## (101) surface of α-cristobalite SiO2 with 4.9 Q³ silanols/nm², band of the O-H stretch of OH bonded to Al (one mode per cell) at the reacting site after the step Al-O-H* + HfCl4 → Al-O-HfCl3* + HCl (earlier: AlMe3 monomer binds at O-H and loses Me as CH4, then H2O replaces the grafted group's Me with OH, releasing CH4 (twice)), 1.6 nm² surface cell
r2SCAN+rVV10 results
remark: not checked against measurements; the product may have lower forms
integrated IR absorption intensity per cell, polarised along the surface normal: 32 km/mol

## aminated monoclinic HfO2(001), with 3.8 bridging NH2 and 3.8 bridging OH per nm², band of the rock of NH2 bonded to two Hf (2 modes per cell) at the reacting site after the step N-H* + HfCl4 → N-HfCl3* + HCl, 1.1 nm² cell
GGA-PBEsol results
remark: not checked against measurements; the product may have lower forms; less sure, as it couples to atoms that were held
integrated IR absorption intensity per cell, polarised along the surface normal: 0.1 km/mol

## β-Si3N4(0001) with 6.0 NH2 and 6.0 NH per nm², band of the Si-N stretch of NH2 bonded to Si (3 modes per cell) at the reacting site before the step N-H* + Si(nPr)Cl3 → N-Si(nPr)Cl2* + HCl, 1.5 nm² cell
GGA-PBEsol results
remark: not checked against measurements; rough, from few k-points
total in-plane IR intensity per cell (both components added): 360 km/mol

## hydroxylated (001)-oriented monoclinic ZrO2 surface with 7.5 × 10¹⁴ bridging OH/cm², band of the O-H stretch of hydrogen-bonded OH bonded to two Zr (2 modes per cell) at the reacting site before the step O-H* + HfCl4 → O-HfCl3* + HCl, 1.1 nm² surface cell
GGA-PBEsol results
remark: not checked against measurements
integrated IR absorption intensity per cell, polarised along the surface normal: 5.3 km/mol

## bare (0001)-oriented Ru, band of the symmetric C-H stretch of CH3 bonded to Al (one mode per cell) at the reacting site before the step AlMe2* → AlMe* + Me* (earlier: AlMe3 monomer dissociates at its bond to Me), 1.0 nm² surface cell
GGA-PBEsol results
remark: not checked against measurements; one Me had left the Al atom beforehand, which the equation doesn't show; other bonds also changed, which the equation doesn't show
integrated IR absorption intensity per cell, polarised along the surface normal: 2.2 km/mol

## bare (111)-oriented Rh, band of the umbrella of CH3 bonded to Al and Rh (one mode per cell) at the reacting site before the step Cl* + AlMe2* → AlMe2Cl (earlier: AlMe2Cl monomer dissociates at its bond to Cl), 1.0 nm² surface cell
r2SCAN+rVV10 results
remark: not checked against measurements
integrated IR absorption intensity per cell, polarised along the surface normal: 0.2 km/mol

## MgO(111) bearing 13.1 bridging OH per nm², band of the antisymmetric Mg-O stretch of O bonded to Hf and three Mg (one mode per cell) at the reacting site after the step O-H* + Hf(NMe2)4 → O-Hf(NMe2)3* + HNMe2, 0.9 nm² surface cell
r2SCAN+rVV10 results
remark: not checked against measurements; the product may have lower forms; less sure, as it couples to atoms that were held
integrated IR absorption intensity per cell, polarised along the surface normal: 16 km/mol

## amorphous InGaZnO4 with 6.9 OH per nm², band of the bend of OH bonded to Ga and In (the higher in wavenumber of 2 such; one mode per cell) at the reacting site before the step O-H* + HfCl4 → O-HfCl3* + HCl, 1.2 nm² cell
GGA-PBEsol results
remark: not checked against measurements; one small patch, and a learned potential made the glass; rough, from few k-points
total in-plane IR intensity per cell (both components added): 130 km/mol